DFT results

GaAuCu in #131; DFT-r2SCAN; ΔEf -0.1 eV atom⁻¹
ordered TlI0.6Br0.4 in #12; r²SCAN shifted to the HSE06 gap with spin–orbit coupling; RI at 589 nm (14° from the c axis) 2.66; nb(589 nm) 2.69; refractive index for 589 nm light polarised at an angle of 15° to the a-axis 2.69
NiPd2Pt3 in C2/c; DFT-r2SCAN; ΔEf 0.0 eV atom⁻¹
In2CoSc3Y3 in #189; DFT-r2SCAN; NN Sc–Co separation 2.66 Å; NN Y–In separation 3.17 Å